Compound & Space group & System & Method & Remark & Surface energy per unit area [J m⁻²] \\
\hline
PtCuAl & P-3m1 & (11-20) surface, 6.4 Å film & hybrid DFT (HSE06) & doubtful: it includes the strain energy of another functional's geometry & 1.5 \\
(11$\bar{2}$0) Ca$_2$MgO$_3$ surface & P$\bar{3}$m1, No. 164 & 6.5 Å slab & rigid-ion Morse (force field) & - & 1.4 \\
(110) Nb$_2$CrRu surface & P4/mmm, No. 123 & 4.4 Å slab & WC & doubtful: it includes the strain energy of another functional's geometry & 2.8 \\
CoPt2 & Cmcm & (001) surface, 9.5 Å film & MEAM (force field) & - & 2.3 \\
CaScPt2Ga2 & P-3m1 & (11-20) surface, 8.7 Å film & DFT-PBEsol & - & 1.5 \\
(001) VPd surface & P4/nmm, No. 129 & 17.8 Å slab & DFT (LDA) & doubtful: it includes the strain energy of another functional's geometry & 2.2 \\
(110) Fe$_3$Al$_2$B$_2$ surface & Cmmm, No. 65 & 8.5 Å slab & DFT-PBEsol & - & 3.2 \\
(001) MgCd$_4$O$_5$ surface & I4/m, No. 87 & 9.2 Å slab & HSE12 & doubtful: it includes the strain energy of another functional's geometry & 0.7 \\
(001) calcium metagermanate surface & C2/c, No. 15 & 8.0 Å slab & DFT (r2SCAN) & - & 1.1 \\
(110) Sr$_2$Zn$_3$ surface & Cmce, No. 64 & 9.9 Å slab & DFT (r2SCAN) & - & 0.6 \\
(010) Pb$_2$CdS$_2$Se surface & P1, No. 1 & 8.4 Å slab & optB88-vdW & doubtful: it includes the strain energy of another functional's geometry & 0.5 \\
(001) RuSeTe surface & P2$_1$3, No. 198 & 12.3 Å slab & hybrid DFT (HSE06) & - & 1.0 \\
Co2AlSi & Fm-3m & (110) surface, 3.9 Å film & BEEF-vdW & doubtful: it includes the strain energy of another functional's geometry & 1.9 \\
Pt3Ag2 & P-3m1 & (0001) surface, 11.8 Å film & PET-MAD-S 1.6 (machine-learned potential) & - & 1.3 \\
(100) Ti$_2$NbZn surface & I4/mmm, No. 139 & 7.9 Å slab & LDA (VWN) & doubtful: it includes the strain energy of another functional's geometry & 2.2 \\
(010) beta-silver gallium oxide surface & - & 14.2 Å slab & hybrid DFT (HSE06) & - & 1.1 \\